Computed values

crystal  symmetry  system  method  remark  result
orthorhombic ZrMo3Si8  C222  -  PBEsol  -  energy of formation -0.51 eV per atom
monoclinic TaPO5  C2/c  -1.2% biaxial strain in the (100) plane  HSE06@PBE  doubtful: the k-points may have missed a band edge, or a crossing of bands  calculated band gap 5.61 eV